Computed values

formula; system; functional; remark; result
isolated slab with 6 metal-atom layers built from bulk P42/nmc HfO2 in the (001) orientation; 1 O replaced with 1 NH per face per 25 Å² surface unit cell, indices based on a 3.6 × 3.6 × 5.2 Å unit cell; PBEsol on r2SCAN+rVV10 geometries; "not checked against measurements; it may have no barrier to the lower form; only metastable"; "specific surface energy (mean of both faces, relative to the crystal and free NH3 and H2O at 0 K) 2.03 J m⁻²; relative energy ΔE with the bulk m-phase (P21/c) and isolated NH3 and H2O at 0 K as reference states 672.0 meV per cation; reaction energy relative to the bare film per O replaced by NH, with NH3 consumed and H2O released (negative if favorable) 0.932 eV"
Pca2_1 ZrO2 (010) slab in vacuum (6 cation layers); polar axis [001], HCl-covered surfaces (1 HCl/27 Å² each); r2SCAN on r2SCAN+rVV10 geometries; not checked against measurements; "specific surface energy (mean of both faces, relative to the crystal and free HCl at 0 K) 0.67 J m⁻²; energy with respect to the bulk monoclinic (P21/c) phase and isolated HCl at 0 K 237.0 meV per cation; energy of the parent bulk crystal relative to the bulk monoclinic (P21/c) phase 50.0 meV per cation; average adsorption energy E_ads per HCl molecule, referenced to the clean slab (negative if favourable) -1.995 eV"